Task: estimate the r²SCAN result for Lu3AuO6 [No. 2].
Answer: formation energy from the elements -2.95 eV/atom

Task: estimate the r2SCAN+rVV10 result for the (0001) surface plane of bismuth sulfobromide (BiSBr) [No. 164].
Answer: IP 6.51 eV

Q: What does r²SCAN give for Hf2Ni (111) [No. 140] (NSP calculation)?
A: The work function is 3.81 eV.

Q: What does r²SCAN give for CuSc3GeS7 [No. 148]?
A: The ρ_calc is 3.25 g/cc and the cohesion energy is 4.80 eV/atom.

Task: estimate the r²SCAN result for Hf3Hg2N2 [R-3m].
Answer: bulk modulus K 155 GPa

Task: estimate the GGA-PBEsol result for rubidium niobate (RbNbO3) [No. 160].
Answer: formation energy from the elements -2.53 eV/atom

Q: What does r²SCAN give for MnAl2As3 [No. 160]?
A: The ρ_calc is 4.26 g/cc, the E_compound − E_competing phases is 155 meV/atom, the cohesion energy is 3.58 eV/atom and the DOS at the Fermi level is 0.18 per eV per atom.

Q: What does r²SCAN give for the (100) surface of YbNiSn [Pnma] (no spin)?
A: The specific surface energy is 1.19 J m⁻².